Within r²SCAN+D3(BJ), monoclinic PoTe₃Cl₄ (Cm) is found to have a mean Po NN distance of 2.480 Å and a mean Te NN distance of 2.729 Å.